r²SCAN+rVV10 predicts that PbClBr in P3m1 has a volume of 32.9 Å³ per atom.
HSE06 predicts that RhBa2 in P6_3mc has a volume of 43.9 Å³ per atom.
PBEsol predicts that HfTi2SiO8 in Cmm2 (at 6 GPa) has a volume of 10.0 Å³ per atom.
r2SCAN gives KNaCa2Br6 in R3 a volume of 33.3 Å³ per atom.